DFT results

Formula & Space group & System & Method & Remark & Isotropic ²⁷Al hyperfine coupling a [MHz] & Axial ²⁷Al hyperfine coupling b (A∥ = a + 2b) [MHz] \\
\hline
corundum (aluminium oxide) & - & magnesium–calcium defect pair (Mg_Al–Ca_Al), charge -1, spin 1/2, about C1 symmetry, nucleus: Al with 6 O at 1.85 to 1.98 Å, 1.85 Å from the atom with the most spin & r²SCAN on HSE06 geometries & the isotropic part lacks core polarization & -12.7 & 0.89 \\
aluminium nitride & - & oxygen–germanium defect pair (O_N–Ge_Al), charge +1, spin 1/2, about Cs symmetry, nucleus: Al with 4 N at 1.87 to 1.90 Å, 3.09 Å from the atom with the most spin, mean of 2 alike & DD-PBE0 on HSE06 geometries & this charge is never the stable one; the isotropic part lacks core polarization & 21.3 & 1.57 \\
ordered Hf0.5Zr0.5O2 & Pc, no. 7 & nitrogen–aluminum defect pair (N_O–Al_Zr), polar orthorhombic phase, Hf and Zr in alternate (001) planes, charge +1, spin 1/2, on the O site with 1 Hf and 2 Zr at a mean 2.11 Å, about C1 symmetry, nucleus: Al with 4 O at 1.81 to 2.01 Å and 1 N at 1.93 Å, part of the defect, 1.93 Å from the atom with the most spin & HSE06 & the isotropic part lacks core polarization & -33.3 & 0.71 \\
β-Si3N4 & P63/m & Al on Si's site next to Al on Si's site, charge -1, spin 1/2, about Cs symmetry, nucleus: Al with 4 N at 1.81 to 1.87 Å, part of the defect, 1.87 Å from the atom with the most spin, mean of 2 alike & DD-PBE0 on HSE06 geometries & the isotropic part lacks core polarization & -23.5 & 0.50 \\